Compound, Space group, Case, Theory, Valence band maximum below the vacuum level [eV], expt.
CuInP₂Se₆, #163, "nanosheet, layer count 2", PBE+D3, 5.65, -
HfSn3Se8, -, sheet, HSEsol, 6.60, -
LiZnP, -, "(110) film, about 8 Å thick", r2SCAN meta-GGA, 4.21, -
cotunnite-type CaH2, Pnma, "(010) surface, 7.1 Å film", DFT (PBEsol), 4.35, -
Sc₃AlN₄, #12, "(010)-oriented surface, d_slab = 4.6 Å", DFT (PBEsol), 3.63, -
cristobalite SiO₂, #92, "(100)-oriented surface, d_slab = 7.5 Å", SCAN, 8.46, SiO2 (amorphous): ionisation energy 9.4 eV
In₄GaAlN₆, #8, "(010)-oriented surface, d_slab = 15.3 Å", DFT (PBEsol), 5.28, -
monoclinic HfO₂, -, "(010)-oriented surface, d_slab = 10.4 Å", DFT (PBE), 3.59, -
SnSi₃, #160, "(11-20)-oriented surface, H-passivated thin film, t = 6.0 Å", WC, 4.75, -
GeSe, -, nanosheet, optB86b-vdW, 4.36, -
antifluorite Li₂Se, -, "(110)-oriented surface, d_slab = 17.0 Å", RPBE, 4.95, -
ZnO, -, "(100)-oriented film, approx. thickness 11 Å, Cd instead of the outermost Zn", DFT (PBEsol), 5.59, -
ZnSiN2, P3m1, "(11-20) surface, 6.2 Å film", HSE06@PBE, 6.40, -
KVSe2, C2/c, "(001) surface, 7.8 Å film", optB88-vdW, 4.30, -
tetragonal ZrO₂, -, "(100)-oriented surface, d_slab = 8.9 Å", DFT-LDA, 5.39, -
ZrTiO₄, #13, "(001)-oriented surface, d_slab = 5.1 Å", DFT (PBEsol), 5.98, -